DFT results

Hf3ZrO8 (P1), neutral Hf vacancy (site 1 of 3), 24-atom cell by PBE => mean outward relaxation of the nearest neighbours around the defect 0.260 angstrom, maximum host-atom displacement Δr_max 0.864 angstrom